Calculations on Ti3Fe2Co (space group P-3m1) with r²SCAN yield an electrons per atom (filled shells, Ti 3d) of 2.9, a band centre from the Fermi level (filled shells, Ti 3d) of -2.18 eV, an electrons per atom (filled shells, Fe 3d) of 6.9, a band centre from the Fermi level (filled shells, Fe 3d) of -1.87 eV, an electrons per atom (filled shells, Co 3d) of 7.8 and a band centre from the Fermi level (filled shells, Co 3d) of -2.46 eV.
With r2SCAN+rVV10, we obtain for BaSe3 (space group P21212) a formation energy of -1.2 eV/atom.
With r2SCAN+U+rVV10, we obtain for Na6MnBr6Cl2 (space group Fm-3m) a field gradient Vzz (Na) of -0.187 ×10²¹ V/m², a field gradient's asymmetry (Na) of 0.52, a quadrupole coupling size (Na) of 0.471 MHz, a highest NQR line (Na) of 0.246 MHz, a field gradient Vzz (Mn) of 0.00 ×10²¹ V/m² and a field gradient Vzz (Br) of 6.96 ×10²¹ V/m².
With HSE06, we obtain for KCuF6 (space group C2/m) a theoretical least direct gap of 2.64 eV and a theoretical band gap with spin-orbit coupling of 2.46 eV.
Calculations on Sc2Pd2Al (space group C2/c) with r²SCAN yield a quadrupole coupling size (Pd) of 210 MHz, a highest NQR line (Pd) of 60.8 MHz, a field gradient Vzz (Al) of -1.73 ×10²¹ V/m², a field gradient's asymmetry (Al) of 0.34, a quadrupole coupling size (Al) of 6.12 MHz and a highest NQR line (Al) of 1.80 MHz.
Calculations on Ta4NbCr (space group P4/mmm) with r²SCAN yield a plasma frequency of 6.65 eV, a rms Fermi velocity of 5.16 ×10⁵ m/s, a resistivity times mean free path of 6.09 ×10⁻¹⁶ Ω m², a lowest plasma frequency of 4.44 eV, a highest plasma frequency of 7.51 eV and a resistivity times mean free path along best axis of 4.75 ×10⁻¹⁶ Ω m².
Calculations on Na2Zn2(C2O4)3·2H2O (space group P21/c) with r2SCAN+rVV10 yield a distance to the next valence band of 0.00 eV.
Calculations on Pt2In3 (space group P-3m1) with r²SCAN yield a mean interband ε2 from 800 to 2500 nm of 16.
With r²SCAN, we obtain for ZrPd6Pt (space group P4/mmm) (remark: metallic, and in good metals electrons carry most of the heat) a bulk over shear modulus of 3.01, a longitudinal sound speed of 4.75 km/s, a transverse sound speed of 2.28 km/s, a mean sound speed of 2.56 km/s, a Debye temperature of 305 K and a minimum lattice thermal conductivity of 0.83 W/(m K).
With r2SCAN+rVV10, we obtain for Ra2OAtF (space group C2/m) a nearest neighbours (Ra–O) of 2.62 Å, a nearest neighbours (Ra–F) of 2.66 Å and a nearest neighbours (Ra–At) of 3.83 Å.
With r²SCAN, we obtain for Zr2S3 (space group P-31c) a nearest neighbours (Zr–S) of 2.59 Å.
Calculations on Na3HgF6 (space group R3) with r²SCAN yield a sizes of spin moments (with spin-orbit coupling, Hg) of 0.29 μB and a net spin moment (with spin-orbit coupling) of 0.97 μB per formula unit.